DFT results

hybrid DFT (HSE06) predicts that the (110) surface plane of Sc-Zr-Rh compound Sc5ZrRh4 (No. 123) (6.8-Å-thick slab) (remark: doubtful: it includes the strain energy of another functional's geometry) has a surface energy per unit area of 1.66 J/m².

DFT (r2SCAN) predicts that the (11-20) surface of GdZnPO (R-3m) (3.9 Å film) has a surface energy per unit area of 0.98 J/m².

DFT (r2SCAN) predicts that the (010) surface plane of NbP2 (niobium diphosphide) (No. 12) (6.5-Å-thick slab) has a surface energy per unit area of 1.88 J/m².

MEAM (force field) predicts that the (111) surface plane of fcc palladium (8.9-Å-thick slab) has a surface energy per unit area of 1.43 J/m². Experimentally, Pd (fcc, Fm-3m) has a mean surface energy of 2.1 J/m².